Crystal & Theory & Remark & Result \\
\hline
glassy (La$_{2}$O$_{3}$)$_{0.287}$(SiO$_{2}$)$_{0.529}$(Al$_{2}$O$_{3}$)$_{0.184}$ & r²SCAN+rVV10 & a learned potential made the glass & average Born effective charge of Al 2.73 e; average Born effective charge of La 3.98 e; average Born effective charge of O -2.00 e; average Born effective charge of Si 3.16 e \\
glassy (SiO$_{2}$)$_{0.779}$(ZrO$_{2}$)$_{0.168}$(B$_{2}$O$_{3}$)$_{0.053}$ & r²SCAN+rVV10 & a learned potential made the glass & average Born effective charge of B 2.28 e; average Born effective charge of O -1.72 e; average Born effective charge of Si 3.31 e; average Born effective charge of Zr 4.27 e \\
amorphous Si21Ge12Te38Se29 & r²SCAN+rVV10 & a learned potential made the glass & average Born effective charge of Ge 1.88 e; average Born effective charge of Se -1.44 e; average Born effective charge of Si 2.17 e; average Born effective charge of Te -0.72 e \\
amorphous Al65Si35 oxide & r²SCAN+rVV10 & a learned potential made the glass & average Born effective charge of Al 2.77 e; average Born effective charge of O -1.74 e; average Born effective charge of Si 3.17 e \\